Simulation summary

When Ta2CoAl3 (P6_3/mmc) is calculated with r²SCAN, the elastic modulus c11 is 344 GPa, the elastic modulus c12 is 95.0 GPa, the elastic modulus c13 is 99.2 GPa, the elastic modulus c33 is 341 GPa and the elastic modulus c44 is 135 GPa. When La4PSe3 (Cmmm) is calculated with r2SCAN+rVV10, the elastic modulus c11 is 126 GPa, the elastic modulus c12 is 21.4 GPa, the elastic modulus c13 is 78.0 GPa, the elastic modulus c22 is 181 GPa, the elastic modulus c23 is 21.6 GPa and the elastic modulus c33 is 128 GPa. When CaMn2ZrO6 (R3) is calculated with r2SCAN+U, the elastic modulus c15 is 7.6 GPa. We ran r²SCAN on Aurivillius-phase SrBi2Ta2O9 (Cmc21) and found that its elastic modulus c11 is 125 GPa, its elastic modulus c12 is 47.1 GPa, its elastic modulus c13 is 26.0 GPa, its elastic modulus c22 is 232 GPa, its elastic modulus c23 is 54.6 GPa and its elastic modulus c33 is 207 GPa.